First-principles data

the aqueous conversion of [Ta(C6H6NO6)(OH)2(H2O)] (pentagonal bipyramidal, singlet, ligand bound by 1 amine N and 3 carboxyl O) to [Ta(C6H6NO6)(OH)2(H2O)2] (dodecahedral, singlet, ligand bound by 1 amine N and 3 carboxyl O) (balanced by liquid water; ligand, in any protonation state: nitrilotriacetate) was studied in r2SCAN-D4/SMD//B3LYP-D4 with no outer waters (remark: not checked against measurements), where its standard Gibbs energy change at 25 °C equals 19.9 kJ/mol. Within r²SCAN, an O atom (bonded to 3 In; 3.69 Å from the defect) at interstitial H (charge -1; as a hydroxyl; nearest metals Zn at 2.6 Å, In at 2.7 Å, Ga at 2.8 Å, In at 2.9 Å and In at 2.9 Å) in amorphous multicomponent oxide with In, Ga and Zn cations in a mole ratio of 5:1:6 (remark: such values missed their lab check; a learned potential made the glass; it may ionize in a larger cell; metals trap two of the electrons, and in HSE06 such forms are almost never as stable as charge +1) is found to have a quadrupole coupling C_Q of ¹⁷O of 4.99 MHz and a field-gradient asymmetry η of 0.44. a bilayer of HfSSe (S-Hf-Se from the bottom) in AbC AbC stacking (stacking sequence read from the bottom up, capital letters denote anions) was studied in rev-vdW-DF2 (remark: not checked against measurements), where its electrostatic potential step (vacuum above minus below) equals -15.2 mV, its interlayer shear mode of rigid layers equals 15.9 cm-1 and its interlayer breathing mode of rigid layers equals 30.2 cm-1. The complex formed by vanadium replacing Si and F replacing C in 4H-silicon carbide (P63mc) (4H polytype, charge 0, spin 1, on the hexagonal site of Si and the quasi-cubic site of C, about Cs symmetry, nucleus: C with 3 Si at 1.85 to 1.86 Å and 1 V at 1.99 Å, 1.99 Å from the atom with the most spin) was studied in HSE, where its principal ¹³C hyperfine value (smallest in size) equals -12.5 MHz, its principal ¹³C hyperfine value (middle in size) equals -12.6 MHz, its principal ¹³C hyperfine value (largest in size) equals -13.9 MHz and its core-polarization part of the isotropic ¹³C hyperfine coupling equals 2.12 MHz. An O atom (bonded to 1 Ga and 2 Zn; 3.30 Å from the defect) at an O vacancy holding two H (charge 0; as two H on metals; the missing O was bonded to 4 Zn; nearest metals Zn at 1.8 Å, Zn at 2.1 Å, Zn at 2.4 Å, Zn at 2.8 Å and Ga at 3.4 Å) in amorphous multicomponent oxide with In, Ga and Zn cations in a mole ratio of 1:3:6 was studied in r²SCAN (remark: not checked against measurements; a learned potential made the glass; with the core hole its sign may differ), where its initial-state O 1s binding-energy shift (relative to its element's mean in the defect-free film) equals -0.33 eV and its initial-state O 1s binding-energy shift (relative to the same atom without the defect) equals 0.12 eV. Within LDA, a (001) superlattice of perovskite SrTiO3 and CaTiO3 (3 and 1 cation planes in turn, stress-free, space group Pmc21, pseudocubic axes a ≤ b) (remark: not checked against measurements; omits the quantum motion that keeps real SrTiO3 non-polar) is found to have a mean polar displacement of Ti along a of 0.034 Å, a mean polar displacement of Ti along b of 0.034 Å and a mean polar displacement of Ti along c of 0.000 Å. A Zn atom (bonded to 4 O; 3.67 Å from the defect) at an O vacancy holding one H (charge -1; as H on metal; the missing O was bonded to 2 In and 2 Zn; nearest metals Zn at 1.8 Å, Zn at 2.0 Å, In at 2.3 Å, In at 2.7 Å and Zn at 3.4 Å) in amorphous In-Zn-O with In:Zn = 1:5 was studied in LAK on r2SCAN geometries (remark: such values missed their lab check; a learned potential made the glass; it may ionize in a larger cell; metals trap two of the electrons, and in HSE06 such forms are almost never as stable as charge +1), where its quadrupole coupling C_Q of ⁶⁷Zn equals -11.4 MHz. Within r2SCAN+rVV10, an antiparallel bilayer of CdI2-type ZnBr2 on PtSe2 with its upper layer shifted 5/6 of the cell's long diagonal from AbC CbA stacking (sites lettered from the bottom, anions upper-case, strained to a shared lattice, AbC AcB at 1/3) (remark: not checked against measurements) is found to have an energy relative to AbC AcB stacking of 35.45 meV per unit cell, an interlayer spacing between the facing atomic planes of 3.589 Å and an electrostatic potential step (vacuum above minus below) of 112.3 mV. Within harmonic transition-state theory on rev-vdW-DF2, c-[C(CH(CH3)2)CHCHC(CH3)(O)CHCH]* + O* → c-[C(C(CH3)2)CHCHC(CH3)(O)CHCH]* + OH* on Ru(10-11) (remark: this method missed its lab check on barriers; a lower path, on which other bonds change too, may exist; only an estimate, as no saddle converged) is found to have a log10 of the forward rate constant in s⁻¹ (200 °C, per site at unit coverages) of -2.0, a log10 of the forward rate constant in s⁻¹ (300 °C, per site at unit coverages) of 0.6, a log10 of the forward rate constant in s⁻¹ (400 °C, per site at unit coverages) of 2.4 and a log10 of the backward rate constant in s⁻¹ (300 °C, per site at unit coverages) of 1.8. Within HSE06 on r2SCAN geometries, an O atom (neighbours Zn at 1.91 Å (which has 4 O), Zn at 1.91 Å (4 O), In at 2.11 Å (5 O); 3.05 Å from the defect) at interstitial H (charge -1; as H on metal; nearest metals Zn at 1.6 Å, Zn at 1.7 Å, In at 3.3 Å, Zn at 3.5 Å and In at 3.6 Å) in amorphous In-Zn-O with In:Zn = 1:1 (remark: such values missed their lab check; a learned potential made the glass; usually not the lowest form at this charge) is found to have a quadrupole coupling C_Q of ¹⁷O of 4.76 MHz and a field-gradient asymmetry η of 0.49. Within TASK on r2SCAN geometries, monoclinic β-Ga2O3 (C2/m) with 1.67% of the Ga atoms replaced by Lu (6.3×10²⁰ cm⁻³) (neutral dopant in a periodic supercell, site coordinated by 6 O, undoped r2SCAN lattice parameters, without SOC) (remark: not checked against measurements) is found to have a number of free carriers per dopant in the host's bands of 0.00. Within r²SCAN, brittle cleavage along a (100) sheet of Ge solutes occupying Mo lattice sites in Mo (molybdenum) (Im-3m) (1 Ge per 4 primitive in-plane unit cells (planar density 2.52 × 10¹⁴ cm⁻²), electrically neutral cell, fracture plane between layers initially 1.58 Å apart) (remark: this method missed its lab check; r2SCAN probably overstates the clean faces' magnetism) is found to have a change in the relaxed work of separation per Ge atom (its segregation energy from the crystal to the new surface, negative if it embrittles) of -2.00 eV and a relative change in the relaxed work of separation (from the pure crystal's) of -11.9 %. the transition state of the gas-phase reaction Ru(C2H5)Cp(CO)2 + Si(NH2)(OSiH3)3 → Ru(NHSi(OSiH3)3)Cp(CO)2 + C2H6 (singlet path, step 1 of 3; second reactant: a molecular model of an amino group on oxide; surface modeled: silicon oxynitride) was studied in ωB97X-D3(BJ), where its magnitude of the imaginary frequency equals 848 cm-1, its Ru-H distance (additional bond between the two reactants) equals 1.98 Å, its Ru-H Mayer bond order (additional bond between the two reactants) equals 0.16 and its total Hirshfeld charge on the first reactant's atoms equals 0.51 e. Within harmonic transition-state theory on RPBE//rev-vdW-DF2, the reaction ScCp3* → ScCp2* + (Cp)* on Al/Sc-terminated Al3Sc(111) precovered with 15.3 Al per nm² (2.03 nm² surface supercell) (remark: the surface itself rearranges; the layer rearranges into a higher form than its reference, and a lower one may exist; only an estimate, as no saddle converged; may be too fast, as any rise to the separated fragments isn't counted) is found to have a log10 of the forward rate constant in s⁻¹ (200 °C) of 3.5, a log10 of the forward rate constant in s⁻¹ (300 °C) of 5.0, a log10 of the forward rate constant in s⁻¹ (400 °C) of 6.0 and a log10 of the reaction probability per collision from the gas (300 °C) of -13.4. the surface reaction PH3_ads → PH2_ads + H_ads on single-crystal Cu(111) was studied in rev-vdW-DF2, where its P-H distance in the transition state (breaking bond) equals 2.04 Å, its magnitude of the transition state's imaginary frequency (rigid slab) equals 857 cm-1, its net Bader charge on the adsorbate in the transition state equals -0.13 e and its zero-point correction to the forward barrier equals -0.12 eV. CH2 adsorbed on Si-terminated IrSi(011) (axes b < a < c) precovered with 7.6 Si per nm² (1.57 nm² surface supercell) was studied in rev-vdW-DF2 (remark: this method missed its lab check on clean surfaces), where its formation energy (against CH4(g) and H2(g)) equals -0.13 eV and its change in adsorption energy from the clean surface (positive if weaker) equals -0.85 eV. An O atom (in CH2O2; bonded to C, and to Si of the surface) of reacted HCOOH (inserted into a surface Si-Si bond) on F-terminated Si(100)-(2×1) (one F per dimer atom) (θ = 0.85 nm⁻²) was studied in PBEsol ΔSCF on r2SCAN+rVV10 geometries (remark: not checked against measurements; other products may be lower), where its core-level O 1s binding-energy shift (relative to O bonded to C in gaseous HCOOH) equals -0.75 eV. Within r²SCAN, Se-doped InGaZnO4 (R3m, 1.56% of O sites, 7.7×10²⁰ cm⁻³) (crystal with Ga and Zn in separate layers, periodic array of neutral dopants, site beside 1 Ga and 3 Zn, at the undoped r2SCAN lattice, site symmetry 3m) (remark: not checked against measurements; another form is close in energy, and other methods may prefer it) is found to have a mean nearest-neighbor distance of Se of 2.340 Å, a shortest nearest-neighbor distance of Se of 2.328 Å, a longest nearest-neighbor distance of Se of 2.376 Å, a displacement of Se from the lattice site of 0.25 Å, a mean nearest-neighbor distance of the replaced atom in the undoped host of 1.988 Å and a mean linear lattice strain if the cell were freed of 0.389 %. Within r2SCAN on HSE06 geometries, the complex formed by an interstitial Be atom and Mn replacing Ga in α-gallium nitride (charge +2, spin 2, about Cs symmetry, nucleus: Ga with 4 N at 1.92 to 1.95 Å, 3.24 Å from the atom with the most spin, mean of 2 alike) (remark: the isotropic part lacks core polarization; in a test radical the isotropic part was over 25% off the all-electron value) is found to have an isotropic ⁶⁹Ga hyperfine coupling a of 18.7 MHz and an axial ⁶⁹Ga hyperfine coupling b (A∥ = a + 2b) of 1.18 MHz. Within r2SCAN on r2SCAN+rVV10 geometries, a surface Si atom (bonded to 3 N, and to F of the adsorbate; 0.4 Å below the adsorbate-free surface's top heavy atom; one of 2 alike) beside reacted SiF4 (split into F3Si (on N and Si) and F (on Si)) on bare β-Si3N4(0001) (coverage 0.67 per nm²) (remark: the surface is metastable, as it has a lower form; other products may be lower) is found to have a Bader charge of Si (ground state) of 3.05 e, a Bader charge of Si (with the core hole, counting its charge) of 2.98 e and a range of the initial-state Si 2p3/2 shifts over the like atoms (highest less lowest) of 0.32 eV. Within r²SCAN, Li on Zn's site next to a vacancy of Se in zinc-blende ZnSe (F-43m) (charge -1, C3v symmetry) (remark: the structure may be metastable in r2SCAN) is found to have a mean distance from Li to 3 Se neighbours (for the defect's Li, 64-site cell, one k-point) of 2.481 Å and a net spin moment of 0 μB. Within r2SCAN+rVV10, the reaction O-H* + NbF5 → O-NbF4* + HF (first ligand exchange) on hydroxylated m-HfO2(-111) slab carrying 2.3 terminal OH and 2.3 bridging OH groups per square nanometre (1.31 nm² surface cell) (remark: other bonds change too) is found to have a zero-point correction to the activation barrier (from the adsorbed state) of -0.08 eV and a zero-point correction to the adsorption energy before reaction of 0.07 eV. a single Cu adatom on the V(110) surface was studied in GGA-PBEsol (remark: the same calculation in r2SCAN+rVV10 missed its lab check on barriers), where its hopping diffusion barrier in the easiest direction equals 0.212 eV. Within r²SCAN, the complex formed by the Sb vacancy and Si replacing Sb in cubic gallium antimonide (charge +2, Cs symmetry, local vibrational mode: the 2nd highest of 3) is found to have a share of the mode's kinetic energy (on the defect's Si) of 0.80, a share of the mode's kinetic energy (on a Ga 2.42 Å from the defect's Si, the higher in share of 2 such) of 0.10, a share of the mode's kinetic energy (on a Ga 2.42 Å from the defect's Si, the lower in share of 2 such) of 0.10 and an angle of the motion from a ⟨110⟩ direction (for the defect's Si) of 0 degrees.